Simulation summary

bare C54-TiSi2(001), surface Ti atom (bonded to 8 Si, and to N of the adsorbate; 0.2 Å above the adsorbate-free surface's top heavy atom; one of 2 alike) beside intact adsorbed HfCp(NMe2)3, coverage 0.64 per nm²; r2SCAN+rVV10 (remark: the thin slab distorts; the surface is metastable, as it has a lower form; partly dissociated, with a bond stretched by over 18%); min. Ti-Si bond distance 2.66 Å; longest Ti–Si bond length 3.00 Å; r(Ti_surf–N_ads) 2.19 Å